1. Sr$_{2}$PtAgSn$_{2}$ (Pmc2$_{1}$), 119Sn Mössbauer spectrum: r²SCAN mean isomer shift against CaSnO3 or SnO2 1.93 mm/s
2. Sn6TeSe2S3 (C2/m), 119Sn Mössbauer spectrum: r2SCAN+rVV10 mean isomer shift against CaSnO3 or SnO2 3.53 mm/s